DFT results

Within r2SCAN, ScRu2Al2 (space group P4/mbm) is found to have a 3d orbital population per Sc atom (occupied states) of 1.7, a DOS-weighted average of E − EF over occupied Sc 3d states of -2.32 eV, a 4d orbital population per Ru atom (occupied states) of 7.6, a DOS-weighted average of E − EF over occupied Ru 4d states of -2.38 eV, a 3p orbital population per Al atom (occupied states) of 2.1 and a DOS-weighted average of E − EF over occupied Al 3p states of -3.64 eV.

Rb2GeBr2Cl4 (space group #139) was studied in r²SCAN+rVV10, where its 4p orbital population per Rb atom (occupied states) equals 6.0, its band center ε_4p − E_VBM of occupied Rb states equals -8.94 eV, its 4s orbital population per Ge atom (occupied states) equals 1.2, its band center ε_4s − E_VBM of occupied Ge states equals -9.19 eV, its 4p orbital population per Ge atom (occupied states) equals 2.0 and its 4p orbital population per Br atom (occupied states) equals 5.4.

LiAc2NpS5 (space group #36) was studied in r2SCAN, where its 3p orbital population per S atom (occupied states) equals 4.7 and its band center ε_3p − E_VBM of occupied S states equals -3.05 eV.

Mg2PSe (space group #8) was studied in r2SCAN, where its 3p orbital population per P atom (occupied states) equals 4.5, its band center ε_3p − E_VBM of occupied P states equals -2.48 eV, its 4p orbital population per Se atom (occupied states) equals 5.4 and its band center ε_4p − E_VBM of occupied Se states equals -2.89 eV.

SrZn2P2 (space group #164) was studied in r2SCAN, where its 3d orbital population per Zn atom (occupied states) equals 10, its band center ε_3d − E_VBM of occupied Zn states equals -7.25 eV, its 3p orbital population per P atom (occupied states) equals 4.8 and its band center ε_3p − E_VBM of occupied P states equals -2.68 eV.

Within r2SCAN, MnAuSn2 (space group #164) is found to have a 3d orbital population per Mn atom (occupied states) of 5.6, a DOS-weighted average of E − EF over occupied Mn 3d states of -3.35 eV, a 5d orbital population per Au atom (occupied states) of 9.5, a DOS-weighted average of E − EF over occupied Au 5d states of -5.56 eV, a 5s orbital population per Sn atom (occupied states) of 1.6 and a DOS-weighted average of E − EF over occupied Sn 5s states of -7.40 eV.

Within r2SCAN, Sc8GaS4 (space group #87) is found to have a 3p orbital population per S atom (occupied states) of 4.7 and a DOS-weighted average of E − EF over occupied S 3p states of -5.25 eV.

Within r2SCAN, Ti2VPdN (space group #123) is found to have a 2p orbital population per N atom (occupied states) of 4.2 and a DOS-weighted average of E − EF over occupied N 2p states of -5.64 eV.

Within r2SCAN, HfPdPtCu (space group #119) is found to have a 3d orbital population per Cu atom (occupied states) of 9.7 and a DOS-weighted average of E − EF over occupied Cu 3d states of -2.99 eV.

Ba3CdTi2O8 (space group #164) was studied in r2SCAN, where its 5p orbital population per Ba atom (occupied states) equals 6.0, its band center ε_5p − E_VBM of occupied Ba states equals -10.39 eV, its 4d orbital population per Cd atom (occupied states) equals 10, its band center ε_4d − E_VBM of occupied Cd states equals -5.85 eV, its 3d orbital population per Ti atom (occupied states) equals 2.2 and its band center ε_3d − E_VBM of occupied Ti states equals -1.84 eV.

BaPrMn2O5 (space group #123) was studied in r²SCAN+U, where its 2p orbital population per O atom (occupied states) equals 5.1 and its DOS-weighted average of E − EF over occupied O 2p states equals -3.81 eV.

Within r2SCAN, Fe4B3 (space group #62) is found to have a 3d orbital population per Fe atom (occupied states) of 6.7, a DOS-weighted average of E − EF over occupied Fe 3d states of -3.18 eV, a 2p orbital population per B atom (occupied states) of 2.8 and a DOS-weighted average of E − EF over occupied B 2p states of -5.35 eV.